r2SCAN+rVV10 run on pristine AlN(10-10), surface N atom (bonded to 3 Al, and to Si of the adsorbate; 0.2 Å above the adsorbate-free surface's top heavy atom) beside the adsorbed product of the step SiMe3(NMe2) → SiMe3* + NMe2*, coverage 1.08 per nm² (remark: the product may have lower forms) finished: min. N-Al bond distance = 1.93 angstrom, longest N–Al bond = 1.97 angstrom, bond length between surface N and adsorbate Si = 1.77 angstrom